We ran r2SCAN ΔSCF on a Ga atom (with a share of the trapped electrons; neighbours O at 1.84, 1.87 and 1.90 Å; nearest metal In at 2.61 Å; 1.88 Å from the defect) at an O vacancy (charge 0; the missing O was bonded to 2 In and 1 Ga; nearest metals In at 1.5 Å, Ga at 1.9 Å, Zn at 3.0 Å, In at 3.1 Å and Ga at 3.4 Å) in low-density a-InGaZnO4 (ρ = 4.75 g/cm³) (remark: not checked against measurements; a learned potential made the glass; includes a lasting rearrangement of the glass) and found that its Ga 2p XPS binding energy shift vs. the mean over Ga atoms in the defect-free film is -0.52 eV.